Simulation summary

Within r2SCAN+rVV10, triclinic C6H18N16O6 [P-1] is found to have an avg. Bader charge (C) of 1.45 e, an avg. Bader charge (H) of 0.50 e, an avg. Bader charge (O) of -0.75 e and an avg. Bader charge (N) of -0.83 e. monoclinic La4In2S [C2/m] was studied in r2SCAN, where its avg. Bader charge (La) equals 1.17 e, its avg. Bader charge (In) equals -1.55 e and its avg. Bader charge (S) equals -1.58 e. Within r2SCAN+U, cubic CuMnFe4O8 [F-43m] is found to have an avg. Bader charge (Cu) of 1.12 e, an avg. Bader charge (Mn) of 1.55 e, an avg. Bader charge (Fe) of 1.90 e and an avg. Bader charge (O) of -1.28 e. CaFe2O4-type SrSc2O4 was studied in r2SCAN, where its avg. Bader charge (Sr) equals 1.56 e, its avg. Bader charge (Sc) equals 2.08 e and its avg. Bader charge (O) equals -1.43 e. Within r2SCAN+U, monoclinic Na2TiF5 [P21/c] is found to have an avg. Bader charge (Na) of 0.91 e, an avg. Bader charge (Ti) of 2.20 e and an avg. Bader charge (F) of -0.80 e. Within r2SCAN, tetragonal Ba4Pd2Au [I-42d] is found to have an avg. Bader charge (Ba) of 1.12 e, an avg. Bader charge (Pd) of -1.55 e and an avg. Bader charge (Au) of -1.38 e. rhombohedral Rb5AgBi2 [R-3m] was studied in r2SCAN+rVV10, where its avg. Bader charge (Rb) equals 0.69 e, its avg. Bader charge (Ag) equals -0.52 e and its avg. Bader charge (Bi) equals -1.47 e. Within r2SCAN+rVV10, rhombohedral Rb3Au3As2 [R-3m] is found to have an avg. Bader charge (Rb) of 0.77 e, an avg. Bader charge (Au) of -0.40 e and an avg. Bader charge (As) of -0.56 e.